First-principles data

Nb4Fe4SbAs3 (space group P-43m) by GGA-PBEsol -> ΔH_f -0.53 eV atom⁻¹